Simulation summary

| crystal | symmetry | method | volume per atom [A^3/atom] |
|---|---|---|---|
| CaLaNi | Cmcm | DFT-r2SCAN | 29 |
| BiCaScSe<sub>4</sub> | P2/m | r²SCAN+rVV10 | 27 |
| GeSi<sub>3</sub>Ti<sub>4</sub> | P2<sub>1</sub>/m | DFT-r2SCAN | 15 |
| AuLa<sub>18</sub>Mn<sub>8</sub>Sb<sub>36</sub> | C2 | DFT-r2SCAN | 30 |
| NTaTi | Pmn2<sub>1</sub> | DFT-r2SCAN | 13 |
| CaCo<sub>4</sub>Ge<sub>4</sub>La | P4/mmm | DFT-r2SCAN | 17 |
| CdMg<sub>5</sub>O<sub>6</sub> | C2/m | DFT-r2SCAN | 10 |
| Co<sub>2</sub>FeSn<sub>4</sub> | C2/m | r²SCANh | 19 |